Simulation summary

1. MgHgS2 (R3m): PBE elastic Debye temperature 217.4 K
2. Y2GaScN4 (P-42m): PBEsol elastic Debye temperature 353.8 K
3. In4PAs3 (Pmm2): GFN1-xTB (tight binding) elastic Debye temperature 187.0 K
4. wurtzite BSb: AM05 elastic Debye temperature 470.9 K